Computed values

Crystal, Symmetry, Theory, Directionally averaged hole effective mass (harmonic mean) [m_e]
Be2 Cu1 Sc1 Te4, I-42m, MS2, 0.698